Compound; Space group; System; Functional; Remark; Surface energy [J/m2]
Sc3Mo4N8; P63/mmc; (10-11) surface; r2SCAN; -; 1.98
GeAsSe; Pnna; (001) surface; r2SCAN+rVV10; -; 0.15
SiBCP; Pmm2; (172) slab; r2SCAN+rVV10; may be polar; 2.67
Cs2CaHgF6; Fm-3m; (100) surface; r2SCAN+rVV10; -; 0.49
Ni3YP3; I4/mmm; (001) slab, spin-unpolarized; r2SCAN; -; 0.87
Ta2Be3N4; P63/mmc; (0001) slab; r2SCAN; -; 1.42
Ga3ScO6; P21/m; (100) slab, same orientation, cut at a different position; r2SCAN; -; 0.73
Ba24IrSb7B8O24; P-3m1; (0001) slab; r2SCAN; may be polar; 0.72
Bi4Y2O8Te; P4/mmm; (001) slab; r2SCAN+rVV10; may be polar; 0.78
Ac3SiS2; Pmma; (100) slab; r2SCAN; -; 0.62
Mg2Ca3As3; P63/mcm; (10-10) slab; r2SCAN+rVV10; -; 0.72
Pd8Au7In3; Cmmm; (010) surface; r2SCAN+rVV10; -; 1.60
Be2Zn2MgTe5; C2; (12-3) slab; r2SCAN; -; 0.35
Zn22Mg2S23; Pm; (101) slab; r2SCAN; -; 0.65
Rh4FeMn2Sb; P4/mmm; (113) slab; r2SCAN; -; 1.84
SrH2F4; Fddd; (210) slab; r2SCAN; -; 0.38